{"compound": "bare Ge(111), with adatoms and rest atoms (2×2)", "system": "etch step COF2(g) → COF (on 1 Ge) + F (on 1 Ge) (COF2 breaking its C-F bond), supercell cross-section 1.66 nm²", "method": "r2SCAN+rVV10", "zero-point contribution to the adsorption energy of the reactant [eV]": 0.01, "ZPE correction to ΔE_rxn (product relative to separated reactants) [eV]": -0.03}